Calculated properties

Crystal, Symmetry, Case, Functional, Remark, Result
elementary step HI* → H* + I* on Br/Mo(110) (Br precoverage 6.2 nm⁻²), -, 1.12 nm² surface supercell, RPBE//rev-vdW-DF2, "the saddle is mainly another motion than the bond's breaking; the reactant is unbound in this method, so this means little", transition-state energy relative to the adsorbed reactant 0.09 eV
amorphous In-Ga-Zn oxide (In:Ga:Zn = 1:3:2), -, "Zn atom (bonded to 4 O; 2.41 Å from the defect) at interstitial H (charge -1; as H on metal; nearest metals Ga at 1.6 Å, Zn at 2.3 Å, Zn at 2.4 Å, Ga at 2.7 Å and Zn at 3.1 Å)", r²SCAN, "not checked against measurements; a learned potential made the glass; usually not the lowest form at this charge; without the cell's charged background, about 0.2 eV higher per unit of positive charge; with the core hole its sign may differ", "initial-state Zn 1s binding energy relative to the average for zinc in the defect-free film 0.09 eV; ΔE_B(Zn 1s, initial state) with respect to the same site in the defect-free cell 0.09 eV"
tetragonal (P42/nmc) Hf0.5Zr0.5O2 with Y on 12.5% of the cation sites and Mo on 6.25% of the cation sites, -, "stress-free, one quasi-random Hf13Zr13Y4Mo2O64 cell", r²SCAN, "the same calculation in r2SCAN+rVV10 missed its lab check; the tetragonal cell is distorted, and is tetragonal only on average", average clamped static dielectric constant 35.1; minimum principal value of the static relative permittivity tensor at fixed strain 23.2; middle eigenvalue of the static dielectric tensor at fixed strain 39.0; highest principal component of the static clamped-strain permittivity 42.9
alpha-quartz SiO2, -, "complex formed by a B atom occupying a Si lattice site and a P atom occupying a Si lattice site, total magnetization (μB): 1 for q = +1, 0 for q = 0, metastable minimum for q = 0", DD-r²SCAN, such values missed their lab check, "ΔE_rel at q = +1, initial geometry q = 0 1.66 eV; HR factor, q = +1, starting at the q = 0 geometry 44; ħΩ (charge +1, +1/0 configuration coordinate) 32 meV; ΔE_rel at q = 0, initial geometry q = +1 3.28 eV; HR factor, q = 0, starting at the q = +1 geometry 38; ħΩ (charge 0, +1/0 configuration coordinate) 84 meV"
"thermal-mode ALD W on W(110) (precursor: WF6, co-reactant: H2)", -, "doses: 10 Pa for 2 s then 100 Pa for 10 s, with 5 s purges", a mean-field microkinetic model on RPBE//rev-vdW-DF2 (worse than guessing on published processes), this model missed its lab check; self-limited growth, net growth per cycle (GPC) of W at 200 °C 0.32 atoms/nm²; net growth per cycle (GPC) of W at 300 °C 1.6 atoms/nm²; net growth per cycle (GPC) of W at 400 °C 0.25 atoms/nm²
gas-phase reaction MoH2Cp2 + Si(CH3)(OSiH3)3 → MoH2(CH3)Cp + Si(OSiH3)3(cyclo[CHCHCHCHCH]), -, second reactant: a molecular model of a methyl; surface modeled: a low-k organosilicate, ωB97M-V//ωB97X-D3(BJ), -, κ_Eck at 100 °C for the highest-lying TS 1; κ_Eck at 200 °C for the highest-lying TS 1; κ_Eck at 300 °C for the highest-lying TS 1; κ_Eck at 400 °C for the highest-lying TS 1
hexagonal TiB2, P6/mmm, In atom occupying a Ti lattice site, r²SCAN, not checked against measurements; may not be converged with the cell's size, "In impurity formation energy, referenced to bulk In and bulk Ti 6.91 eV"
isolated Co adatom on Ir(111) under 1.5% biaxial tensile strain, -, -, GGA-PBEsol, not checked against measurements, "E_d (hopping, easiest direction) 0.351 eV"